Simulation summary

PBEsol gives the Hf_Ta defect (site 1 of 2) in TaIr in Pmma, No. 51 (1 of 12 replaced) a substitutional energy of -0.25 eV.
BEEF-vdW predicts that the Ru_Ir defect (site 2 of 4) in La₃Ir₈In in Cm, No. 8 (1 of 24 replaced) (remark: doubtful: it includes the strain energy of another functional's geometry) has a substitutional energy of 0.85 eV.
HSE06 predicts that Hf substituting for La (site 1 of 2) in La6PtSe5 in C2/m (1 in 18) has a substitutional energy of 2.58 eV.
HSE06 predicts that Sb substituting for Cd (site 2 of 2) in MgCd2Zn3Se6 in Cm (1 in 6) (remark: doubtful: a missing or small moment may come from starting with too little spin, or none) has a substitutional energy of 3.21 eV.
MS-PBEl gives Zr substituting for Ca (4-fold site) in Ca5Pd2 in P-1 (1 in 20) (remark: doubtful: it includes the strain energy of another functional's geometry) a substitutional energy of 0.67 eV.
HSE06 gives the Si_P defect in lacroixite (NaAlPO₄F) (1 of 4 replaced) a substitutional energy of 1.90 eV.
r2SCAN+D3(BJ) gives Zr substituting for Mo in MgMoN2 in P63/mmc (1 in 8) a substitutional energy of -0.13 eV.
r2SCAN+rVV10 predicts that Li substituting for Ag (site 3 of 4) in Pt3Ag2 in P1 (1 in 12) has a substitutional energy of -1.14 eV.
PBEsol gives the Mn_Ni defect in PdNiGe in P4/nmm, No. 129 (1 of 8 replaced) a substitutional energy of 1.10 eV.
MACE-MPA-0 (machine-learned potential) gives I substituting for S (site 6 of 8) in ZnS in P3m1 (1 in 24) a substitutional energy of 1.11 eV.
PBEsol gives the Ga_Hg defect in ordered Mg₀.₂₅Hg₀.₂₅Zn₀.₅Se in Cm, No. 8 (1 of 4 replaced) a substitutional energy of 0.05 eV.
r2SCAN+D3(BJ)+SOC gives the Sb_Ge defect (site 2 of 5) in Sn₂Ge₅ in P-1, No. 2 (1 of 20 replaced) (remark: doubtful: it includes the strain energy of another functional's geometry) a substitutional energy of 0.62 eV.